Simulation summary

tetragonal InZn₂Mg₃ (P4/mmm, #123) by MACE-MPA-0 (machine-learned potential) -> energy of formation -0.08 eV/atom
tetragonal PtAuCaGe₂ (I-4m2, #119) by HSE06 (remark: doubtful: it includes the strain energy of another functional's geometry) -> energy of formation -0.60 eV/atom
tetragonal LaO₂ (I4/mmm, #139) by r2SCAN -> energy of formation -2.60 eV/atom
tetragonal Rb₂GeF₂Cl₄ (I4/mmm, #139) by r2SCAN+D3(BJ)-ATM -> energy of formation -2.11 eV/atom
tetragonal InCuSiS₄ (I-4, #82) by HSE06 -> energy of formation -0.67 eV/atom
rhombohedral RhNaSe₂ (R-3m, #166) by HSE06 -> energy of formation -0.91 eV/atom
tetragonal ScGaAg₂S₄ (I-4, #82) by PBEsol -> energy of formation -0.81 eV/atom
tetragonal ZnRu₂P (P4/mmm, #123) by PBEsol -> energy of formation -0.32 eV/atom
orthorhombic MgPd₂Ca₂ (Immm, #71) by HSE06 -> energy of formation -0.74 eV/atom
monoclinic In₃SeS (P2/m, #10) by LDA -> energy of formation -0.44 eV/atom
2H-AuAlO2 (P63/mmc) by SevenNet-l3i5 (machine-learned potential) -> energy of formation -1.89 eV/atom
monoclinic Pt₂CuSi (C2/m, #12) by r2SCAN-L (remark: doubtful: it includes the strain energy of another functional's geometry) -> energy of formation -0.33 eV/atom
PbTiTeO6 (P312) by SevenNet-0 (machine-learned potential) -> energy of formation -1.82 eV/atom
Mg2MoO5 (Cmcm) by HSE06 -> energy of formation -2.33 eV/atom
tetragonal AlTlCu₂S₄ (I-4, #82) by r2SCAN+SOC -> energy of formation -0.65 eV/atom
tetragonal ZrCdRb₂O₄ (I-4, #82) by optB86b-vdW (remark: doubtful: it includes the strain energy of another functional's geometry) -> energy of formation -2.23 eV/atom